ZrC (Fm-3m), K migration by the vacancy mechanism, on Zr's site, paired with a vacancy of Zr | r2SCAN (remark: not checked against measurements; a lower path may be missing; activation energies built on it missed their lab check) | migration energy for three-dimensional diffusion: 4.39 eV | highest saddle-point energy for solute jumps, relative to the most stable solute–vacancy pair: 4.39 eV
reaction Ru(EtCp)2* → Ru(cyclo[C(CHCH3)CHCHCHCH])(EtCp)* + H* on Al-terminated RuAl(100) precovered with 4.3 C2H5 per nm², A = 1.61 nm² | RPBE//rev-vdW-DF2 (remark: the reactant is unbound in this method, so this means little) | energy barrier for the surface reaction from the adsorbed initial state: 2.23 eV
N₂O* → NO* + N* step on the (0001) facet of Ru precovered with 1.3 DMPD per nm², 1.59 nm² cell, dmpd: 2,4-dimethylpentadienyl | r2SCAN+rVV10//rev-vdW-DF2 (remark: the same calculation in rev-vdW-DF2 missed its lab check on clean surfaces' barriers) | energy barrier for the surface reaction from the adsorbed initial state: 0.20 eV | activation barrier for the back reaction starting from separately adsorbed products: 2.41 eV | apparent activation barrier, referenced to the gas-phase reactant: -1.46 eV
COOH* dissociation to CO₂* + H* on the (110) face of Al-terminated D0₂₃ (ZrAl3-type) ZrAl₃ | optB88-vdW//rev-vdW-DF2 (remark: the same calculation in rev-vdW-DF2 missed its lab check) | energy barrier for the surface reaction from the adsorbed initial state: 1.26 eV
fluorinated α-Al₂O₃(0001) with 10.2×10¹⁴ F/cm², reaction Al(NMe2)* + F* + Ga(NMe2)3(g) → Al(NMe2)2* + GaF(NMe2)2(g) at a top Al atom (originally bonded to 3 F and 3 O), reconstructed surface, 1.37 nm² cell | r2SCAN+rVV10 (remark: not checked against measurements; the surface has many rebuilt forms, and lower ones may exist) | ligand-uptake reaction energy: -0.48 eV
a-InZnO (In:Zn = 1:5), O atom (neighbours Zn at 1.93 Å (which has 4 O), Zn at 1.95 Å (4 O), Zn at 1.99 Å (4 O), Zn at 2.04 Å (3 O); 2.34 Å from the defect) at an O vacancy holding one H (charge -1; as H on metal; the missing O was bonded to 1 In and 3 Zn; nearest metals Zn at 1.6 Å, Zn at 1.9 Å, In at 2.1 Å, Zn at 2.5 Å and Zn at 3.1 Å) | LAK ΔSCF on r2SCAN geometries (remark: not checked against measurements; a learned potential made the glass; it may ionize in a larger cell; metals trap two of the electrons, and in HSE06 such forms are almost never as stable as charge +1; without the cell's charged background, about 0.2 eV higher per unit of positive charge) | O 1s core-level binding energy shift relative to the O average in the defect-free film: -0.07 eV
hydroxylated m-ZrO₂(1̄11) (4.5 bridging OH nm⁻²), reaction O-Zr(NEt2)3* + H2O → O-Zr(NEt2)2(OH)* + HNEt2 (co-reactant's ligand exchange; following O-H* + Zr(NEt2)4 → O-Zr(NEt2)3* + HNEt2; the grafted Zr is bonded to two O of the surface), simulation cell of area 1.33 nm² | rev-vdW-DF2//r2SCAN+rVV10 (remark: not checked against measurements) | E_ads before reaction (negative = bound): -1.15 eV | E(separated products) − E(separated reactants) at the best site found: -1.06 eV
α-cristobalite SiO₂(101) surface with 4.9 single silanol groups per nm², C atom (in C10H10LaO3; bonded to H, 2 C and La; C-C 1.41 to 1.42 Å, C-La 2.83 Å; one of 5 alike) of the adsorbed product of the step O-La(C5H5)2* + O3 → O-La(C5H5)(C5H5O3)* (earlier: LaCp3 binds at O-H and loses Cp as CpH), adsorbate coverage of 0.61 per nm² | r2SCAN ΔSCF on r2SCAN+rVV10 geometries (remark: its lab check passed, but had no case like this; the product may have lower forms) | binding energy E_b of the carbon 1s level with respect to the vacuum level of the surface without adsorbates (calibrated to one measured line): 289.25 eV